DFT results

- amorphous InGaZnO_x (In/Ga/Zn molar ratio 1/1/4), O atom (neighbours Zn at 1.93 Å (which has 4 O), Zn at 1.95 Å (4 O), Zn at 2.02 Å (4 O), Zn at 2.07 Å (4 O)), defect-free melt-quenched model 2, after rearrangement to a lower-energy configuration, 1 eV broadening, energies calibrated against the measured peak of ZnO: r²SCAN with a full core hole (remark: such values missed their lab check; a learned potential made the glass) onset of the O K-edge absorption (where the cross-section reaches 0.25 Mb) 532.34 eV, centroid of the O K-edge absorption (over 528 to 548 eV) 538.70 eV, peak energy of the O K-edge absorption (1st of 3 peaks) 533.9 eV, peak energy of the O K-edge absorption (2nd of 3 peaks) 536.4 eV, peak energy of the O K-edge absorption (3rd of 3 peaks) 542.1 eV
- amorphous InGaZnO$_4$, O atom (neighbours Ga at 1.89 Å (which has 4 O), Ga at 2.05 Å (5 O), In at 2.32 Å (5 O), In at 2.35 Å (5 O); 2.8 Å from the defect) at an O vacancy (charge 0; the missing O was bonded to 3 In and 1 Zn; nearest metals Zn at 1.6 Å, In at 1.6 Å, In at 2.3 Å, In at 2.5 Å and Ga at 3.6 Å), convolved with a 1 eV broadening function, energies calibrated on the observed peak of ZnO: LAK with a full core hole on r²SCAN geometries (remark: such values missed their lab check; a learned potential made the glass) onset of the O K-edge absorption (where the cross-section reaches 0.25 Mb) 531.71 eV, centroid of the O K-edge absorption (over 528 to 548 eV) 538.47 eV, peak energy of the O K-edge absorption (1st of 2 peaks) 535.1 eV, peak energy of the O K-edge absorption (2nd of 2 peaks) 537.8 eV
- amorphous In-Ga-Zn oxide (In:Ga:Zn = 1:1:2), O atom (neighbours Ga at 1.84 Å (which has 4 O), Ga at 1.89 Å (5 O), Zn at 1.92 Å (5 O)), defect-free, quenched sample 2, 1 eV broadening, energy scale calibrated to ZnO's measured peak: r²SCAN with a full core hole (remark: such values missed their lab check; a learned potential made the glass) onset of the O K-edge absorption (where the cross-section reaches 0.25 Mb) 532.68 eV, centroid of the O K-edge absorption (over 528 to 548 eV) 538.94 eV, peak energy of the O K-edge absorption (1st of 3 peaks) 534.7 eV, peak energy of the O K-edge absorption (2nd of 3 peaks) 538.6 eV, peak energy of the O K-edge absorption (3rd of 3 peaks) 544.1 eV
- amorphous InGaZnO_x (In/Ga/Zn molar ratio 2/1/2), O atom (neighbours Zn at 1.95 Å (which has 4 O), In at 2.09 Å (6 O), In at 2.20 Å (6 O)), pristine, quenched model 3, 1 eV broadening, energies calibrated against the measured ZnO peak: r²SCAN with a full core hole (remark: such values missed their lab check; a learned potential made the glass) onset of the O K-edge absorption (where the cross-section reaches 0.25 Mb) 531.21 eV, centroid of the O K-edge absorption (over 528 to 548 eV) 538.29 eV, peak energy of the O K-edge absorption (1st of 4 peaks) 533.1 eV, peak energy of the O K-edge absorption (2nd of 4 peaks) 535.9 eV, peak energy of the O K-edge absorption (3rd of 4 peaks) 538.3 eV, peak energy of the O K-edge absorption (4th of 4 peaks) 540.6 eV
- amorphous InGaZnO_x (In/Ga/Zn molar ratio 1/3/6), O atom (neighbours Ga at 1.90 Å (which has 4 O), Zn at 1.99 Å (4 O), Zn at 2.02 Å (4 O), Zn at 2.10 Å (5 O)), pristine, quenched model 4, 1 eV broadening, energies calibrated against the measured ZnO peak: LAK with a full core hole on r²SCAN geometries (remark: such values missed their lab check; a learned potential made the glass) onset of the O K-edge absorption (where the cross-section reaches 0.25 Mb) 532.27 eV, centroid of the O K-edge absorption (over 528 to 548 eV) 538.66 eV, peak energy of the O K-edge absorption (1st of 3 peaks) 534.9 eV, peak energy of the O K-edge absorption (2nd of 3 peaks) 538.0 eV, peak energy of the O K-edge absorption (3rd of 3 peaks) 542.2 eV
- amorphous InGaZnO_x (In/Ga/Zn molar ratio 5/1/6), O atom (neighbours Zn at 2.01 Å (which has 4 O), Zn at 2.04 Å (4 O), In at 2.09 Å (5 O), In at 2.12 Å (6 O)), pristine, quenched model 4, 1 eV broadening, energies calibrated against the measured ZnO peak: r²SCAN with a full core hole (remark: such values missed their lab check; a learned potential made the glass) onset of the O K-edge absorption (where the cross-section reaches 0.25 Mb) 531.81 eV, centroid of the O K-edge absorption (over 528 to 548 eV) 538.83 eV, peak energy of the O K-edge absorption (1st of 3 peaks) 534.2 eV, peak energy of the O K-edge absorption (2nd of 3 peaks) 539.6 eV, peak energy of the O K-edge absorption (3rd of 3 peaks) 545.6 eV
- amorphous In-Ga-Zn oxide (In:Ga:Zn = 1:3:2), O atom (neighbours Ga at 1.85 Å (which has 4 O), Ga at 1.93 Å (4 O), Ga at 2.05 Å (5 O)), defect-free, quenched sample 2, 1 eV broadening, energy scale calibrated to ZnO's measured peak: LAK with a full core hole on r²SCAN geometries (remark: such values missed their lab check; a learned potential made the glass) onset of the O K-edge absorption (where the cross-section reaches 0.25 Mb) 532.66 eV, centroid of the O K-edge absorption (over 528 to 548 eV) 538.53 eV, peak energy of the O K-edge absorption (1st of 2 peaks) 534.5 eV, peak energy of the O K-edge absorption (2nd of 2 peaks) 537.5 eV
- amorphous InGaZnO_x (In/Ga/Zn molar ratio 10/1/1), O atom (neighbours In at 2.07 Å (which has 5 O), In at 2.15 Å (6 O), In at 2.19 Å (6 O)), pristine, quenched model 2, 1 eV broadening, energies calibrated against the measured ZnO peak: r²SCAN with a full core hole (remark: such values missed their lab check; a learned potential made the glass) onset of the O K-edge absorption (where the cross-section reaches 0.25 Mb) 531.09 eV, centroid of the O K-edge absorption (over 528 to 548 eV) 538.09 eV, peak energy of the O K-edge absorption (1st of 3 peaks) 533.0 eV, peak energy of the O K-edge absorption (2nd of 3 peaks) 539.0 eV, peak energy of the O K-edge absorption (3rd of 3 peaks) 541.6 eV
- amorphous InGaZnO_x (In/Ga/Zn molar ratio 2/1/1), O atom (neighbours Ga at 1.82 Å (which has 4 O), In at 2.19 Å (6 O), In at 2.34 Å (6 O), In at 2.35 Å (5 O)), pristine, quenched model 4, 1 eV broadening, energies calibrated against the measured ZnO peak: LAK with a full core hole on r²SCAN geometries (remark: such values missed their lab check; a learned potential made the glass) onset of the O K-edge absorption (where the cross-section reaches 0.25 Mb) 532.04 eV, centroid of the O K-edge absorption (over 528 to 548 eV) 538.55 eV, peak energy of the O K-edge absorption (1st of 2 peaks) 535.4 eV, peak energy of the O K-edge absorption (2nd of 2 peaks) 540.9 eV
- amorphous InGaZnO_x (In/Ga/Zn molar ratio 3/1/2), O atom (neighbours Ga at 1.90 Å (which has 5 O), Zn at 1.91 Å (5 O), In at 2.08 Å (5 O); 2.57 Å from the defect) at an O vacancy (charge +2; the missing O was bonded to 3 In and 1 Zn; nearest metals In at 2.4 Å, In at 2.5 Å, In at 2.6 Å, Zn at 2.8 Å and In at 3.5 Å), convolved with a 1 eV broadening function, energies calibrated on the observed peak of ZnO: LAK with a full core hole on r²SCAN geometries (remark: such values missed their lab check; a learned potential made the glass) onset of the O K-edge absorption (where the cross-section reaches 0.25 Mb) 531.49 eV, centroid of the O K-edge absorption (over 528 to 548 eV) 538.57 eV, peak energy of the O K-edge absorption (1st of 3 peaks) 533.8 eV, peak energy of the O K-edge absorption (2nd of 3 peaks) 541.9 eV, peak energy of the O K-edge absorption (3rd of 3 peaks) 544.1 eV
- amorphous In$_2$O$_3$, hydroxyl's O at interstitial H (charge +1): LAK with a full core hole on r²SCAN geometries (remark: such values missed their lab check; a learned potential made the glass; some sites aren't minima in HSE06; some sites include a lasting rearrangement of the glass) onset of the O K-edge absorption (where the cross-section reaches 0.25 Mb, with 1 eV broadening, calibrated to ZnO's measured peak, mean over 16 sites) 533.22 eV, onset of the O K-edge absorption (where the cross-section reaches 0.25 Mb, with 1 eV broadening, calibrated to ZnO's measured peak, lowest of 16 sites) 532.63 eV, onset of the O K-edge absorption (where the cross-section reaches 0.25 Mb, with 1 eV broadening, calibrated to ZnO's measured peak, highest of 16 sites) 533.69 eV, scatter (1σ) of the onset of the O K-edge absorption (over 16 sites) 0.32 eV, onset of the O K-edge absorption (where the cross-section reaches 0.25 Mb, with 1 eV broadening, calibrated to ZnO's measured peak, mean over the 4 sites where it's bonded to 2 In) 532.85 eV, onset of the O K-edge absorption (where the cross-section reaches 0.25 Mb, with 1 eV broadening, calibrated to ZnO's measured peak, mean over the 11 sites where it's bonded to 3 In) 533.32 eV
- amorphous Ga$_2$O$_3$, O atom (neighbours Ga at 1.83 Å (which has 4 O), Ga at 1.93 Å (4 O), Ga at 2.02 Å (5 O); 2.38 Å from the defect) at an O vacancy (charge 0; the missing O was bonded to 4 Ga; nearest metals Ga at 1.4 Å, Ga at 2.0 Å, Ga at 2.1 Å, Ga at 2.2 Å and Ga at 3.4 Å), convolved with a 1 eV broadening function, energies calibrated on the observed peak of ZnO: r²SCAN with half a core hole (remark: such values missed their lab check; a learned potential made the glass) onset of the O K-edge absorption (where the cross-section reaches 0.25 Mb) 532.34 eV, centroid of the O K-edge absorption (over 528 to 548 eV) 539.10 eV, peak energy of the O K-edge absorption (1st of 3 peaks) 534.0 eV, peak energy of the O K-edge absorption (2nd of 3 peaks) 537.9 eV, peak energy of the O K-edge absorption (3rd of 3 peaks) 540.2 eV